DFT results

## V_O near the a-Al2O3/a-SiO2 interface, 5.2 Å into the amorphous Al2O3 from interface 1, total charge +1, reaction: H in the O vacancy → the vacancy + H on a nearby anion
r²SCAN results
remark: one path at one site in one model; the products have a lower arrangement; only H's modes are counted, with one too many at the saddle; not checked against measurements
zero-point energy correction to the forward activation energy, with hydrogen: 0.068 eV
zero-point energy correction to the forward activation energy, with deuterium: 0.048 eV
ZPVE correction to the reverse reaction barrier with H: -0.042 eV
zero-point energy correction to the reverse barrier for deuterium: -0.030 eV
ΔE_ZPE (reaction, H): 0.111 eV
reaction-energy shift from zero-point motion for ²H: 0.078 eV

## V_O defect in the interface region of Al2O3 on GaN(0001), 0.8 Å into the amorphous Al2O3 from interface 1, the Ga face, (0001), of GaN against Al2O3, total charge +2, reaction: H in the O vacancy + H on a nearby anion → the vacancy + H2
r²SCAN results
remark: one path at one site in one model; only H's modes are counted; not checked against measurements
zero-point energy correction to the forward activation energy, with hydrogen: -0.158 eV
zero-point energy correction to the forward activation energy, with deuterium: -0.112 eV
ZPVE correction to the reverse reaction barrier with H: -0.039 eV
zero-point energy correction to the reverse barrier for deuterium: -0.028 eV
ΔE_ZPE (reaction, H): -0.119 eV
reaction-energy shift from zero-point motion for ²H: -0.084 eV

## dangling bond on an N atom bonded to two Si, near the Si3N4–Si(001) interface, 1.6 Å into the amorphous Si3N4 from interface 2, total charge 0, reaction: N• + H2 → N-H + H
r²SCAN results
remark: one path at one site in one model; the bonds that change differ from those named; the released atom ends up bonded, not free; a carrier stays in the bands, so the reacting atoms have another charge; only H's modes are counted; not checked against measurements
zero-point energy correction to the forward activation energy, with hydrogen: -0.037 eV
zero-point energy correction to the forward activation energy, with deuterium: -0.026 eV
ZPVE correction to the reverse reaction barrier with H: -0.153 eV
zero-point energy correction to the reverse barrier for deuterium: -0.109 eV
ΔE_ZPE (reaction, H): 0.117 eV
reaction-energy shift from zero-point motion for ²H: 0.083 eV

## O vacancy near the interface of the (001) face of monoclinic HfO2 on amorphous SiO2, 2.2 Å into the amorphous SiO2 from interface 1, total charge 0, reaction: among the atoms of Si-Si + a free H atom, a step that breaks Si-Si and Si-O and forms Si-H
r²SCAN results
remark: one path at one site in one model; a more direct path may be much lower; the start is hardly a minimum; only H's modes are counted; not checked against measurements
zero-point energy correction to the forward activation energy, with hydrogen: 0.019 eV
zero-point energy correction to the forward activation energy, with deuterium: 0.013 eV
ZPVE correction to the reverse reaction barrier with H: -0.200 eV
zero-point energy correction to the reverse barrier for deuterium: -0.141 eV
ΔE_ZPE (reaction, H): 0.218 eV
reaction-energy shift from zero-point motion for ²H: 0.155 eV

## near-interface Ge dangling bond (back bonds: 2 Ge, 1 O) in GeO2 on Ge(001), 0.9 Å into the Ge from interface 1, total charge +1, reaction: Ge-H → bare Ge + H in a nearby bond
r²SCAN results
remark: one path at one site in one model; more than one step, with one saddle converged; a carrier stays in the bands, so the reacting atoms have another charge; only H's modes are counted; not checked against measurements
zero-point energy correction to the forward activation energy, with hydrogen: -0.069 eV
zero-point energy correction to the forward activation energy, with deuterium: -0.049 eV
ZPVE correction to the reverse reaction barrier with H: -0.040 eV
zero-point energy correction to the reverse barrier for deuterium: -0.028 eV
ΔE_ZPE (reaction, H): -0.029 eV
reaction-energy shift from zero-point motion for ²H: -0.020 eV

## N dangling bond bonded to three Ga in the HfO2/GaN(0001) interfacial region, 1.1 Å into the GaN from interface 2, the N face, (000-1), of GaN against HfO2, total charge 0, reaction: N• + H2 → N-H + H
r²SCAN results
remark: one path at one site in one model; the start is hardly a minimum; the released atom ends up bonded, not free; only H's modes are counted; not checked against measurements
zero-point energy correction to the forward activation energy, with hydrogen: -0.063 eV
zero-point energy correction to the forward activation energy, with deuterium: -0.045 eV
ZPVE correction to the reverse reaction barrier with H: -0.096 eV
zero-point energy correction to the reverse barrier for deuterium: -0.068 eV
ΔE_ZPE (reaction, H): 0.033 eV
reaction-energy shift from zero-point motion for ²H: 0.023 eV

## non-defect Zn-O bond near the interface of a-InGaZnO4 covered by a-HfO2, 0.4 Å into the amorphous HfO2 from interface 1, total charge 0, reaction: Zn-O + H2 → Zn-H + H-O
r²SCAN results
remark: one path at one site in one model; the reactants have a lower arrangement; the products have a lower arrangement; only H's modes are counted; not checked against measurements
zero-point energy correction to the forward activation energy, with hydrogen: -0.106 eV
zero-point energy correction to the forward activation energy, with deuterium: -0.075 eV
ZPVE correction to the reverse reaction barrier with H: -0.150 eV
zero-point energy correction to the reverse barrier for deuterium: -0.106 eV
ΔE_ZPE (reaction, H): 0.044 eV
reaction-energy shift from zero-point motion for ²H: 0.031 eV

## O-vacancy defect near the Hf0.5Zr0.5O2(100) (orthorhombic)/SiO2 (amorphous) interface, 0.7 Å into the orthorhombic Hf0.5Zr0.5O2 from interface 1, total charge 0, reaction: the O vacancy + H2 → 2 H on its cations
r²SCAN results
remark: one path at one site in one model; the start was held apart, and is no minimum; the H2 is bound to the site; a doubtful saddle; no saddle lies above both ends; more than one step, with one saddle converged; only H's modes are counted; not checked against measurements
zero-point energy correction to the forward activation energy, with hydrogen: 0.000 eV
zero-point energy correction to the forward activation energy, with deuterium: 0.000 eV
ZPVE correction to the reverse reaction barrier with H: -0.072 eV
zero-point energy correction to the reverse barrier for deuterium: -0.051 eV
ΔE_ZPE (reaction, H): 0.072 eV
reaction-energy shift from zero-point motion for ²H: 0.051 eV